Hf3Pt5 (Pbam) / PET-OMAD-S (machine-learned potential) / shear modulus (Hill average): 32.39 GPa / Young's modulus (Hill average): 92.20 GPa / Poisson's ratio (Hill average): 0.423 / longitudinal speed of sound in a polycrystal: 3.643 km/s / transverse speed of sound in a polycrystal: 1.329 km/s / elastic Debye temperature: 174.4 K
MgCdHg2Se4 (R3m) / PET-MAD-S 1.6+D3(BJ) (machine-learned potential) / shear modulus (Hill average): 13.80 GPa / Young's modulus (Hill average): 37.89 GPa / elastic constant C11: 72.88 GPa / elastic constant C12: 40.68 GPa / elastic constant C13: 35.31 GPa / elastic constant C33: 76.83 GPa
Li2CaMgCl6 (R3) / SevenNet-l3i5 (machine-learned potential) / shear modulus (Hill average): 14.14 GPa / Young's modulus (Hill average): 36.75 GPa / elastic constant C11: 50.37 GPa / elastic constant C12: 21.64 GPa / elastic constant C13: 20.05 GPa / elastic constant C33: 50.60 GPa
H4MnSb3NS6 (R3) / PET-OMat-S (machine-learned potential) / shear modulus (Hill average): 6.09 GPa / Young's modulus (Hill average): 16.41 GPa / elastic constant C11: 40.52 GPa / elastic constant C12: 18.11 GPa / elastic constant C13: 8.52 GPa / elastic constant C33: 21.72 GPa
Mn3Co4Ga (P4/mmm) / SevenNet-l3i5 (machine-learned potential) / shear modulus (Hill average): 64.58 GPa / Young's modulus (Hill average): 155.4 GPa / elastic constant C11: 108.1 GPa / elastic constant C12: 56.10 GPa / elastic constant C13: 86.06 GPa / elastic constant C33: 163.0 GPa
RbCdCl2Br (P4/mmm), on the lattice of CsCdCl2Br / PET-OMAD-S+D3(BJ) (machine-learned potential) / shear modulus (Hill average): 14.33 GPa / Young's modulus (Hill average): 37.53 GPa / elastic constant C11: 63.15 GPa / elastic constant C12: 17.59 GPa / elastic constant C13: 17.55 GPa / elastic constant C33: 63.67 GPa
SrLi6F8 (R-3) / PET-MAD-S 1.6 (machine-learned potential) / shear modulus (Hill average): 25.64 GPa / Young's modulus (Hill average): 67.23 GPa / elastic constant C11: 100.7 GPa / elastic constant C12: 45.21 GPa / elastic constant C13: 38.58 GPa / elastic constant C33: 88.86 GPa
ScTi2BiO6 (I4mm) / PET-OMat-S (machine-learned potential) / shear modulus (Hill average): 29.74 GPa / Young's modulus (Hill average): 80.85 GPa / elastic constant C11: 149.2 GPa / elastic constant C12: 75.56 GPa / elastic constant C13: 71.47 GPa / elastic constant C33: 128.6 GPa
LiVIrAl (F-43m) / PET-OMat-S+D3(BJ) (machine-learned potential) / shear modulus (Hill average): 93.72 GPa / Young's modulus (Hill average): 238.9 GPa / elastic constant C11: 252.1 GPa / elastic constant C12: 139.2 GPa / elastic constant C44: 131.6 GPa / Poisson's ratio (Hill average): 0.275
SrAgAs (P6_3/mmc) / PET-MAD-S 1.6 (machine-learned potential) / shear modulus (Hill average): 33.68 GPa / Young's modulus (Hill average): 83.23 GPa / energy relative to the P-6m2 structure: -50.30 meV/atom / Poisson's ratio (Hill average): 0.236 / longitudinal speed of sound in a polycrystal: 4.021 km/s / transverse speed of sound in a polycrystal: 2.364 km/s
ErLuNi2Ga4 (Amm2) / MACE-MPA-0 (machine-learned potential) / shear modulus (Hill average): 49.46 GPa / Young's modulus (Hill average): 126.5 GPa / Poisson's ratio (Hill average): 0.279 / longitudinal speed of sound in a polycrystal: 4.194 km/s / transverse speed of sound in a polycrystal: 2.323 km/s / elastic Debye temperature: 301.3 K
Sr2GeO4 (I4/mmm) / rigid-ion Morse (force field) / shear modulus (Hill average): 61.79 GPa / Young's modulus (Hill average): 160.0 GPa / Poisson's ratio (Hill average): 0.295 / longitudinal speed of sound in a polycrystal: 6.144 km/s / transverse speed of sound in a polycrystal: 3.313 km/s / elastic Debye temperature: 466.6 K